Calculated properties

Formula	System	Functional	Remark	Total barrier to moving the same area of domain wall with no defect present [eV]
missing O atom at the (100) 180° domain wall of ferroelectric orthorhombic HfO2 (space group Pca2₁)	3-coordinate O site, defect at (0.25, 0.75, 0.25) of the nonpolar prototype cell, charge state +1, one per 51 Å² of a wall that preserves the tetragonal pattern and polar-layer registry and moves with each O staying in its cation tetrahedron	r2SCAN on r2SCAN+rVV10 geometries	not checked against measurements; depends on the cell's width	0.321
Al vacancy at the 180° domain wall on (21-30) in wurtzite AlN	kinked IDB*, kink spacing 2½ cells, migrating by kink motion, charge state -3, one defect per 123 Å² of wall	PBEsol on r2SCAN+rVV10 geometries	not checked against measurements	1.397